Computed values

Task: estimate the RPBE result for the (001) surface of NaPd7O12 (space group P2/m) (slab: large).
Answer: ΔE_OH* (RPBE) 0.66 eV, ΔE_OOH* (RPBE) 3.68 eV and E_ads(OH) − E_ads(OOH) (RPBE) -3.01 eV

Q: What does RPBE give for the (001) surface of RuIrSb2Te2 (space group P21) (slab: large)?
A: The ΔE_OH* (RPBE) is 0.55 eV, the ΔE_OOH* (RPBE) is 3.54 eV and the E_ads(OH) − E_ads(OOH) (RPBE) is -2.99 eV.

Q: What does RPBE give for Th3As5S(001) (space group Pmmn, no. 59)?
A: The ΔE_OH* (RPBE) is -0.14 eV and the RPBE-calculated ΔE_ads(H) − ΔE_ads(OH) is -0.05 eV.

Q: What does RPBE give for Pt3Ag2B (space group Cmcm) (slab: large) (remark: −0.65 eV on another face)?
A: The ΔE_OH* (RPBE) is 0.54 eV.

Task: estimate the RPBE result for Os4TlSb12(100) (space group Im-3, no. 204) (slab: large).
Answer: ΔE_OH* (RPBE) 0.12 eV, ΔE_OOH* (RPBE) 3.22 eV and E_ads(OH) − E_ads(OOH) (RPBE) -3.1 eV

Task: estimate the RPBE result for Au4Ga2Ge7(001) (space group Amm2, no. 38).
Answer: ΔE_OH* (RPBE) 1.08 eV

Q: What does RPBE give for Sb2TeSe5(130) (space group Cmcm, no. 63) (remark: relaxed again to a b axis 17% longer than its try's)?
A: The ΔE_OH* (RPBE) is 1.00 eV.

Q: What does RPBE give for Ni3Ga3Ge2(0001) (space group R3m, no. 160)?
A: The ΔE_OH* (RPBE) is 0.12 eV, the ΔE_H2O* (RPBE) is -0.04 eV and the E_ads(OH) − E_ads(H2O) (RPBE) is 0.15 eV.